Crystal & Symmetry & Case & Theory & Remark & Result \\
\hline
B2 WMo & Pm$\bar{3}$m & - & r²SCAN & - & N(E) within ~0.4 eV of E$_{F}$ 0.482 states/eV per atom \\
Mg$_{4}$PdAg$_{2}$ & R$\bar{3}$m & cadmium-on-silver substitution, 1 out of 8 & HSE & - & N(E) within ~0.4 eV of E$_{F}$ 0.282 states/eV per atom \\
güggenite (MgCu$_{2}$O$_{3}$) & - & fluorine-on-oxygen substitution (5-fold site), 16.7% F doping & HSE & - & N(E) within ~0.4 eV of E$_{F}$ 0.257 states/eV per atom \\
Sc2Hf2CoIrCu2 & P-4m2 & - & r²SCAN & - & N(E) within ~0.4 eV of E$_{F}$ 0.648 states/eV per atom \\
V$_{3}$S$_{4}$ & P6$_{3}$/m & phosphorus-on-sulfur substitution (4-fold site), 1 out of 16 & HISS & - & N(E) within ~0.4 eV of E$_{F}$ 0.181 states/eV per atom \\
mitrofanovite Pt$_{3}$Te$_{4}$ & - & vanadium-on-platinum substitution (next to 3 Pt and 3 Te), 1 out of 12 & optB88-vdW & - & N(E) within ~0.4 eV of E$_{F}$ 0.373 states/eV per atom \\
Pd$_{6}$MnNiS$_{8}$ & P2/m & - & r²SCAN & - & N(E) within ~0.4 eV of E$_{F}$ 0.254 states/eV per atom; spin polarization around the Fermi energy 3.37 %; maximum spin magnetic moment on a single atom 3.988 μB; energy of mixing ΔE$_{mix}$ (reference states: Pd$_{3}$NiS$_{4}$ and Pd$_{3}$MnS$_{4}$, both in space group P42/m) 4.590 meV atom⁻¹ \\
NbIr & Pmma & - & r2SCAN+D3(BJ)-ATM+SOC & doubtful: the average over energy may be far from the value at the Fermi level itself, and can even change the other way & N(E) within ~0.4 eV of E$_{F}$ 0.848 states/eV per atom \\
NbW$_{2}$MoS$_{8}$ & Imm2 & bismuth-on-tungsten substitution, 1 out of 4 & rVV10 & - & N(E) within ~0.4 eV of E$_{F}$ 0.435 states/eV per atom \\
CuMnFe$_{4}$O$_{8}$ & F$\bar{4}$3m & neutral copper-on-iron antisite defect, calculated in a cell of 28 atoms & N12 & - & N(E) within ~0.4 eV of E$_{F}$ 0.878 states/eV per atom; spin polarization around the Fermi energy -51.83 %; net spin magnetisation per cell 17.39 μB; maximum spin magnetic moment on a single atom 3.933 μB \\
Sn2Si4C3Ge3 & Pm & - & r2SCAN+rVV10 & doubtful & N(E) within ~0.4 eV of E$_{F}$ 0.210 states/eV per atom \\
Ni$_{8}$Si & I4/mmm & neutral silicon-on-nickel antisite defect (next to 10 Ni and 2 Si), calculated in a cell of 27 atoms & r²SCAN & - & N(E) within ~0.4 eV of E$_{F}$ 0.905 states/eV per atom; spin polarization around the Fermi energy -46.74 %; net spin magnetisation per cell 8.787 μB; maximum spin magnetic moment on a single atom 0.584 μB \\
Mo$_{5}$Si$_{3}$ & C2/c & zirconium-on-molybdenum substitution (6-fold site), 1 out of 20 & MS-PBEl & - & N(E) within ~0.4 eV of E$_{F}$ 0.616 states/eV per atom \\
Mg6LaIn2 & P4/mmm & - & r2SCAN-L & - & N(E) within ~0.4 eV of E$_{F}$ 0.396 states/eV per atom \\
Hf$_{4}$MnFe$_{3}$ & P4/mmm & neutral hafnium vacancy (next to 4 Fe and 4 Mn), calculated in a cell of 32 atoms & GGA-PBEsol & - & N(E) within ~0.4 eV of E$_{F}$ 0.739 states/eV per atom; spin polarization around the Fermi energy -31.51 %; net spin magnetisation per cell 5.251 μB; maximum spin magnetic moment on a single atom 1.480 μB \\
WAl$_{5}$ & P$\bar{1}$ & neutral tungsten vacancy, calculated in a cell of 36 atoms & r²SCAN & - & N(E) within ~0.4 eV of E$_{F}$ 0.278 states/eV per atom \\